We ran r²SCAN+rVV10 on C<sub>26</sub>H<sub>20</sub>N<sub>2</sub>O<sub>2</sub>S<sub>4</sub> (space group No. 2) and found that its m<sub>e</sub>* (7° from [001]) is 4.8 m₀ and its m<sub>e</sub>* at 9° from the (010) plane normal is 16 m₀.
When C<sub>10</sub>H<sub>13</sub>N<sub>3</sub>O<sub>7</sub> (space group No. 4) is calculated with r²SCAN+rVV10, the VB1–VB2 splitting is 0.00 eV.